Formula	Symmetry	System	Theory	Result
La4Pd3Rh	Cm	Cm order	PET-MAD-S 1.6 (machine-learned potential)	mean atomic volume 24.6 Å³/atom
tetragonal AlSc2CSn	P4/mmm	-	HSE06	D(E) averaged from about 0.2 eV below to about 0.2 eV above EF 0.375 states/eV per atom
orthorhombic B8P6SbAs	Amm2	ε_[001] = -2.4%, uniaxial	TM	hole eff. mass (directional harmonic avg.) 0.359 m0
KAlSe2	I-42d	at 8 GPa	evGW@r2SCAN	theoretical min. direct gap 4.825 eV
rhombohedral CsCrTe2	R3m	at 2 GPa	MGGAC	max. atomic spin moment ms 3.261 μB
rhombohedral YInF6	R-3	-	PBEsol	softest optical mode frequency at q = 0 (negative if unstable) 40.85 cm-1
rhombohedral MgZn6Se5Te2	R3m	ε_biax = +0.8% in the (0001) plane	r²SCAN	average electron effective mass 0.13 m0
orthorhombic HfIrSi	Pnma	-	HSE06	B0 230 GPa